Computed values

We ran RPBE at r2SCAN's lattice on an interstitial oxygen atom in Si-I (C2-symmetric defect with net charge 0) and found that its O–Si separation averaged over 2 neighbours of the defect's oxygen atom (64-site supercell, single-k-point sampling) is 1.636 Å.